Calculated properties

crystal	space group	theory	remark	ΔH_mix relative to InGa3P4 (Cm) and InAl3P4 (Cm) [meV per atom]
Ga2AlInP4	Cm, No. 8	WC	doubtful: it includes the strain energy of another functional's geometry	1.428